Task: estimate the r2SCAN meta-GGA result for LiHg2GaTe4 (#121).
Answer: atomic volume 32.7 Å³ per atom